Simulation summary

1. Sr2AuAs (space group Fm-3m), cell parameters taken from Ca2AuAs: r2SCAN+D3(BJ) calculated smallest direct gap 0.965 eV
2. RbVOBrCl3 (space group P1): PET-OMat-S (machine-learned potential) (remark: doubtful: it relaxed to a cell whose proportions differ from the given one's by over 8%) volume 31.7 Å³/atom
3. CsKSe6At2 (space group R3): r2SCAN meta-GGA density 3.632 g/cm³, mean distance to the nearest neighbour 2.797 Å, lattice constant a 7.247 Å, lattice constant c 32.14 Å, mean distance from the Cs site to its 6 nearest neighbours 3.730 Å
4. Ca2Ru4Ge2AsP (space group Amm2): r2SCAN meta-GGA energy of formation -0.75 eV/atom
5. TaRuCo (space group P63/mmc): DFT-LDA volume 13.1 Å³/atom
6. YbIn2Sb2 (space group P-3m1): MACE-MPA-0 (machine-learned potential) (remark: without LO-TO splitting) top optical phonon 122 cm-1
7. SrLa2Ga3 (space group P4/mmm): MACE-MPA-0 (machine-learned potential) volume 27.6 Å³/atom
8. MgLiCuSnS4 (space group I-4): TPSSh (remark: doubtful: the cell isn't fully relaxed) volume 21.5 Å³/atom
9. LaCu2Si2 (space group Fmmm): PET-OMAD-S (machine-learned potential) bulk modulus 106 GPa
10. Nb3Mn2Pd (space group P4/mmm): GGA-PBEsol elastic constant C33 341.6 GPa, elastic constant C44 76.45 GPa, Poisson's ratio (Hill average) 0.336, longitudinal speed of sound in a polycrystal 5.909 km/s, transverse speed of sound in a polycrystal 2.935 km/s, elastic Debye temperature 400.7 K
11. B1 barium monoxide, +2.4% (001) biaxial strain, out-of-plane dimension fixed: GGA-PBEsol calculated smallest direct gap 1.862 eV; vs experiment: unstrained BaO (NaCl type, Fm-3m): smallest direct gap = 3.98 eV (single crystal, 2 K, direct gap at X point)
12. changchengite (IrBiS): GGA-PBEsol shear modulus (Hill average) 78.80 GPa, Young's modulus (Hill average) 200.4 GPa, elastic constant C11 278.4 GPa, elastic constant C12 80.41 GPa, elastic constant C44 67.61 GPa
13. GeO2 (space group Ima2), +1% uniaxial strain along [100]: GGA-PBEsol energy relative to the unstrained cell 0.284 meV/atom, uniaxial stress, positive in tension 0.499 GPa
14. RbLaSnBr6 (space group P312): r2SCAN+SOC calculated band gap 3.32 eV
15. InAlSb2 (space group P-4m2): DFT-LDA lowest optical phonon at the zone centre (negative if imaginary) 36.79 cm⁻¹
16. Ag2HgBr2I2 (space group P1), biaxially strained by +0.75% in the (010) plane: r2SCAN meta-GGA (remark: without LO-TO splitting) top optical phonon 142 cm-1